DFT results

According to r2SCAN+rVV10, tetragonal La₂PtCuC [P4/mmm, no. 123] (at the lattice parameters of La₂CoCuC) has a density of states within about 0.2 eV of the Fermi level of 0.675 states/eV per atom.
According to r²SCAN, cubic ZnAg₃ [Pm3̄m, no. 221] has a density of states within about 0.2 eV of the Fermi level of 0.257 states/eV per atom and a mean Fermi velocity of 13.13 10⁵ m/s.
At the r²SCAN level, CaZnPtGe2 [I-4m2] shows a density of states within about 0.2 eV of the Fermi level of 0.311 states/eV per atom, a Drude plasma energy (mean over directions) of 4.944 eV, a Drude plasma energy (in the basal plane) of 4.931 eV, a Drude plasma energy (along c) of 4.970 eV, a resistivity times mean free path, ρλ (mean over directions) of 15.85 10⁻¹⁶ Ω m² and a resistivity times mean free path, ρλ (in the basal plane) of 16.37 10⁻¹⁶ Ω m².
At the BLYP level, tetragonal GaGe [P4/nmm, no. 129] (at the lattice parameters of SnGe) (remark: doubtful) shows a density of states within about 0.2 eV of the Fermi level of 0.396 states/eV per atom and a mean Fermi velocity of 8.768 10⁵ m/s.
At the r²SCAN level, MgWRh2 [P4/mmm] (+4.5% biaxial strain in the (100) plane, other dimensions held) shows a density of states within about 0.2 eV of the Fermi level of 0.670 states/eV per atom, a mean Fermi velocity of 4.757 10⁵ m/s, an energy relative to the unstrained cell of 64.50 meV/atom and a mean in-plane stress, positive in tension of 13.73 GPa.
According to r²SCAN, hexagonal LaNi₃Cu₂ [P6/mmm, no. 191] ((0001)-plane biaxial strain: +1.2%) has a density of states within about 0.2 eV of the Fermi level of 0.551 states/eV per atom, an energy relative to the unstrained cell of 3.019 meV/atom and a mean in-plane stress, positive in tension of 2.808 GPa.
According to BLYP, WC-type MoP ((112̄0)-plane biaxial strain: -1%) has a density of states within about 0.2 eV of the Fermi level of 0.466 states/eV per atom, a mean Fermi velocity of 5.331 10⁵ m/s, a Drude plasma energy (mean over directions) of 5.077 eV, a resistivity times mean free path, ρλ (mean over directions) of 11.53 10⁻¹⁶ Ω m², an energy relative to the unstrained cell of 3.974 meV/atom and a mean in-plane stress, positive in tension of -4.103 GPa.
According to r2SCAN+rVV10, tetragonal CoCu₅ [P4/mmm, no. 123] has a density of states within about 0.2 eV of the Fermi level of 0.408 states/eV per atom, a spin polarisation near the Fermi level of -30.61 % and a largest spin moment on one atom of 1.908 μB.
At the HSE12 level, cubic Si₄C₃Ge [P4̄3m, no. 215] (external pressure of 4 GPa) shows a density of states within about 0.2 eV of the Fermi level of 0.043 states/eV per atom.
According to HSE06, cubic CdRh₂ [Fd3̄m, no. 227] has a density of states within about 0.2 eV of the Fermi level of 0.606 states/eV per atom.
At the r2SCAN+rVV10 level, orthorhombic AlNiCu₂ [Pmm2, no. 25] shows a density of states within about 0.2 eV of the Fermi level of 0.362 states/eV per atom and a mean Fermi velocity of 6.398 10⁵ m/s.
According to r²SCAN, trigonal RhPtNiAl₃ [P3m1, no. 156] ((0001)-plane biaxial strain: -1.5%) has a density of states within about 0.2 eV of the Fermi level of 0.489 states/eV per atom, a Drude plasma energy (mean over directions) of 6.329 eV, a Drude plasma energy (in the basal plane) of 6.290 eV, a Drude plasma energy (along c) of 6.408 eV, a resistivity times mean free path, ρλ (mean over directions) of 8.785 10⁻¹⁶ Ω m² and a resistivity times mean free path, ρλ (in the basal plane) of 8.968 10⁻¹⁶ Ω m².
At the r2SCAN+SOC level, orthorhombic Ti₅Pd [Cmmm, no. 65] shows a density of states within about 0.2 eV of the Fermi level of 1.235 states/eV per atom.
According to r²SCAN, tetragonal AgGaSn₂ [P4/mmm, no. 123] has a density of states within about 0.2 eV of the Fermi level of 0.375 states/eV per atom, a mean Fermi velocity of 10.03 10⁵ m/s, a Drude plasma energy (mean over directions) of 8.372 eV, a Drude plasma energy (in the basal plane) of 9.165 eV, a Drude plasma energy (along c) of 6.499 eV and a resistivity times mean free path, ρλ (mean over directions) of 9.246 10⁻¹⁶ Ω m².
At the r2SCAN+SOC level, MoSi2-type Zr₂Pd [I4/mmm, no. 139] (shear strain of +3% between the [110] and [001] directions) shows a density of states within about 0.2 eV of the Fermi level of 0.642 states/eV per atom, a mean Fermi velocity of 4.494 10⁵ m/s, an energy relative to the unstrained cell of 3.379 meV/atom and a shear stress of 1.835 GPa.
According to HSE06, cubic MgCu₂Ga [Fm3̄m, no. 225] has a density of states within about 0.2 eV of the Fermi level of 0.172 states/eV per atom and a mean Fermi velocity of 15.30 10⁵ m/s.